ωB97M-V//r²SCAN+rVV10 run on clean GaAs(111)A-2×2, reaction H2S(g) → SH* + H* (dissociative adsorption; SH goes to the Ga atom and H to the As atom) at two bonded surface atoms (bare Ga and bare As), 1.66 nm² cell (remark: not checked against measurements) finished: adsorption energy prior to reaction, negative for binding = -0.42 eV, overall reaction energy, from the separated reactants to the product = -0.64 eV